First-principles data

Al6As5Sb (space group P3m1) (-3% biaxial strain in the (0001) plane) was studied in PET-OMat-S+D3(BJ) (machine-learned potential), where its volume equals 22.7 Å³ per atom.
TiZrTaSe6 (space group P3m1) was studied in r2SCAN meta-GGA, where its density of states within about 0.2 eV of the Fermi level equals 0.364 states/eV per atom.
SrNiBr6 (space group R-3m) was studied in r2SCAN meta-GGA, where its density equals 4.261 g/cm³, its mean distance to the nearest neighbour equals 2.495 Å, its lattice constant a equals 10.58 Å, its lattice constant c equals 7.547 Å and its mean distance from the Sr site to its 14 nearest neighbours equals 3.642 Å.
Within PET-OMat-S (machine-learned potential), Cr3Co4Ge2 (space group P-3m1) is found to have a volume of 11.9 Å³ per atom.